Calculated properties

[LAK on r²SCAN geometries] non-crystalline In-Ga oxide of metal composition In:Ga = 1:2, In atom (with a share of the trapped electrons; neighbours O at 2.14, 2.18, 2.25 and 2.31 Å; nearest metal Ga at 2.71 Å; 1.82 Å from the defect) at an O vacancy (charge 0; the missing O was bonded to 1 In and 2 Ga; nearest metals Ga at 1.7 Å, In at 1.8 Å, Ga at 2.4 Å, Ga at 3.4 Å and Ga at 3.4 Å) (remark: such values missed their lab check, which had only other elements; a learned potential made the glass; it may ionize in a larger cell): ¹¹⁵In NQCC (C_Q) = -246 MHz, quadrupolar asymmetry parameter η_Q = 0.71
[HSE06 on r²SCAN geometries] non-crystalline In2O3, In atom (bonded to 6 O; 3.70 Å from the defect) at interstitial H (charge +1; as a hydroxyl; nearest metals In at 2.6 Å, In at 2.7 Å, In at 2.7 Å, In at 2.9 Å and In at 2.9 Å) (remark: such values missed their lab check, which had only other elements; a learned potential made the glass; the sign means little, as η is near 1): ¹¹⁵In NQCC (C_Q) = 128 MHz
[r2SCAN] In-Ga-Zn oxide (amorphous, 4:1:1 metal atomic ratio), In atom (bonded to 5 O; 2.63 Å from the defect) at an O vacancy (charge +2; the missing O was bonded to 2 In and 1 Ga; nearest metals In at 2.5 Å, Ga at 2.6 Å, In at 2.6 Å, In at 3.2 Å and In at 3.5 Å) (remark: such values missed their lab check, which had only other elements; a learned potential made the glass): ¹¹⁵In NQCC (C_Q) = 219 MHz, quadrupolar asymmetry parameter η_Q = 0.89
[r²SCAN with semicore states] amorphous In-Zn oxide (In:Zn = 5:1), In atom (bonded to 6 O at 2.12 to 2.26 Å), defect-free, quenched sample 7 (remark: such values missed their lab check, which had only other elements; a learned potential made the glass): ¹¹⁵In NQCC (C_Q) = -132 MHz
[r2SCAN] non-crystalline In-Ga oxide of metal composition In:Ga = 2:1, In atom (bonded to 6 O; 3.85 Å from the defect) at interstitial H (charge -1; as H on metal; nearest metals In at 1.8 Å, In at 1.9 Å, In at 2.9 Å, In at 3.0 Å and Ga at 3.7 Å) (remark: such values missed their lab check, which had only other elements; a learned potential made the glass; usually not the lowest form at this charge): ¹¹⁵In NQCC (C_Q) = 190 MHz, quadrupolar asymmetry parameter η_Q = 0.20
[LAK on r²SCAN geometries] non-crystalline In-Ga oxide of metal composition In:Ga = 3:1, In atom (bonded to 6 O; 3.60 Å from the defect) at an O vacancy with one H 2.3 Å away (charge -1; as H on metal; the missing O was bonded to 4 In; the metals nearest to the vacant site are Ga at 1.6 Å, In at 2.2 Å, In at 2.3 Å, In at 2.6 Å and In at 3.7 Å) (remark: such values missed their lab check, which had only other elements; a learned potential made the glass; it may ionize in a larger cell; metals trap two of the electrons, and in HSE06 such forms are almost never as stable as charge +1): ¹¹⁵In NQCC (C_Q) = 206 MHz
[r2SCAN] In-Ga-Zn oxide (amorphous, 10:1:1 metal atomic ratio), In atom (bonded to 6 O; 3.97 Å from the defect) at interstitial H (charge -1; as a hydroxyl; nearest metals In at 2.5 Å, In at 2.7 Å, In at 2.8 Å, Ga at 2.8 Å and Ga at 2.9 Å) (remark: such values missed their lab check, which had only other elements; a learned potential made the glass; it may ionize in a larger cell; metals trap two of the electrons, and in HSE06 such forms are almost never as stable as charge +1): ¹¹⁵In NQCC (C_Q) = -196 MHz, quadrupolar asymmetry parameter η_Q = 0.25
[HSE06 on r²SCAN geometries] non-crystalline In-Ga oxide of metal composition In:Ga = 1:1, In atom (bonded to 5 O; 3.81 Å from the defect) at an O vacancy (charge 0; the missing O was bonded to 1 In and 2 Ga; nearest metals Ga at 1.4 Å, In at 1.9 Å, Ga at 2.2 Å, In at 3.6 Å and Ga at 3.7 Å) (remark: such values missed their lab check, which had only other elements; a learned potential made the glass): ¹¹⁵In NQCC (C_Q) = 219 MHz
[r2SCAN] InGaZnO4 (amorphous, low density, 5.24 g/cm³), In atom (bonded to 4 O and 1 H; to 5 O without the defect; 1.90 Å from the defect) at an O vacancy with one H 2.3 Å away (charge +1; as H on metal; the missing O was bonded to 1 In, 1 Ga and 1 Zn; the metals nearest to the vacant site are In at 2.1 Å, Zn at 2.4 Å, Ga at 3.3 Å, In at 3.5 Å and Zn at 3.7 Å) (remark: such values missed their lab check, which had only other elements; a learned potential made the glass; includes a lasting rearrangement of the glass; the sign means little, as η is near 1): ¹¹⁵In NQCC (C_Q) = -205 MHz, quadrupolar asymmetry parameter η_Q = 0.90
[LAK on r²SCAN geometries] In-Ga-Zn oxide (amorphous, 3:1:1 metal atomic ratio), In atom (bonded to 6 O at 2.13 to 2.24 Å), defect-free, quenched sample 6 (remark: such values missed their lab check, which had only other elements; a learned potential made the glass): ¹¹⁵In NQCC (C_Q) = 143 MHz
[r²SCAN with semicore states] In-Ga-Zn oxide (amorphous, 1:3:2 metal atomic ratio), In atom (bonded to 6 O at 2.05 to 2.48 Å), defect-free, quenched sample 8 (remark: such values missed their lab check, which had only other elements; a learned potential made the glass): ¹¹⁵In NQCC (C_Q) = 266 MHz
[r2SCAN] amorphous In-Ga-Zn oxide (In:Ga:Zn = 1:1:2), In atom (bonded to 5 O; to 6 O without the defect; 2.36 Å from the defect) at an O vacancy (charge +2; the missing O was bonded to 2 In and 2 Zn; nearest metals Zn at 2.3 Å, In at 2.3 Å, In at 2.4 Å, Zn at 2.9 Å and Zn at 3.2 Å) (remark: such values missed their lab check, which had only other elements; a learned potential made the glass; includes a lasting rearrangement of the glass): ¹¹⁵In NQCC (C_Q) = 213 MHz, quadrupolar asymmetry parameter η_Q = 0.81